orthorhombic Mg₆Zn₆In [Immm, No. 71] was studied in r²SCAN, where its intraband plasma frequency equals 6.94 eV, its rms band velocity at the Fermi level equals 9.92 ×10⁵ m/s, its product of resistivity and mean free path equals 10.8 ×10⁻¹⁶ Ω m², its minimum plasma frequency equals 6.55 eV, its largest principal plasma frequency equals 7.23 eV and its best-axis ρλ equals 10.0 ×10⁻¹⁶ Ω m². Within r²SCAN, monoclinic HfZr₂C₃ [C2/m, No. 12] is found to have an intraband plasma frequency of 3.33 eV, an rms band velocity at the Fermi level of 6.59 ×10⁵ m/s, a product of resistivity and mean free path of 31.2 ×10⁻¹⁶ Ω m², a minimum plasma frequency of 3.30 eV, a largest principal plasma frequency of 3.38 eV and a best-axis ρλ of 30.8 ×10⁻¹⁶ Ω m².